First-principles data

Crystal, Space group, Functional, K_0 [GPa]
SrCaNCl, R-3m, PBEsol, 58
Hg3Zn3SeTe5, P3m1, PET-MAD-S 1.6 (machine-learned potential), 44
MgYAuAg, F-43m, LDA, 95
tantalum niobium phosphide (TaNb2P3), I41md, MACE-MPA-0 (machine-learned potential), 207